Simulation summary

r²SCAN+rVV10 gives a film of ferroelectric orthorhombic HfO<sub>2</sub>(110) on HfS<sub>3</sub>(001) a work of separation of 0.617 J m-2, a minimum interfacial distance of 2.88 angstrom and an interface dipole barrier of 0.605 eV.